{"compound": "orthorhombic La₃Pd₃Ge", "space_group": "Imm2, orthorhombic", "method": "PBEsol", "volume [Å³/atom]": 23.8}